With PBEsol at r2SCAN's lattice, we obtain for the complex formed by an O vacancy defect and the H interstitial in rutile (TiO2) (+1 charge state, C_2v configuration) (remark: the perfect host has unstable modes in r2SCAN; the H fills the vacancy) an average H–Ti bond length (3 bonds of the defect H, 78-site supercell, single k-point) of 2.107 Å.